Simulation summary

Formula	Symmetry	Theory	Calculated min. direct gap [eV]	Calculated Eg^SOC [eV]
LiKSbCl6	P-31c, No. 163	HSE06	2.81	0.79